We ran PBEsol on Mn8V3CrIr4 (Pm-3m) (remark: doubtful) and found that its density of states within about 0.4 eV of the Fermi level is 0.752 states/eV per atom, its spin polarisation near the Fermi level is 53.76 % and its largest spin moment on one atom is 2.723 μB.
We ran HSE06 on Mn2ReAl5 (Amm2) (remark: doubtful: it includes the strain energy of another functional's geometry) and found that its energy of formation is -0.12 eV/atom.
We ran PBEsol on In3GaSb4 (I-42m) (+1% axial strain in the [110] direction) and found that its energy relative to the unstrained cell is 0.579 meV/atom and its uniaxial stress, positive in tension is 0.570 GPa.
When Au8Ba2Bi3Sb (Pm) is calculated with PBEsol, the density is 12.63 g/cm³, the mean distance to the nearest neighbour is 2.919 Å, the lattice constant a is 8.392 Å, the lattice constant b is 4.854 Å, the lattice constant c is 9.253 Å and the β of the conventional cell is 115.0 °.
When Ti3GaC (Pm-3m) is calculated with SevenNet-l3i5 (machine-learned potential), the volume is 14.5 Å³/atom.
We ran rev-vdW-DF2 on LuSe3 (Cmcm) and found that its density of states within about 0.2 eV of the Fermi level is 0.213 states/eV per atom.
We ran LDA on a two-dimensional crystal of BiSbTe3 and found that its theoretical band gap is 0.74 eV.
When Ge2SeTe (P4/mmm) is calculated with PET-OMat-S (machine-learned potential), the shear modulus (Hill average) is 31.18 GPa, the Young's modulus (Hill average) is 78.09 GPa, the elastic constant C11 is 92.50 GPa, the elastic constant C12 is 56.27 GPa, the elastic constant C13 is 8.69 GPa and the elastic constant C33 is 140.6 GPa.